Calculated properties

| compound | space group | method | remark | cell volume per atom [Å³ per atom] |
|---|---|---|---|---|
| TiMo2TaS8 | Pmm2 | GFN1-xTB (tight binding) | doubtful: it relaxed to a cell whose proportions differ from the given one's by over 8% | 17 |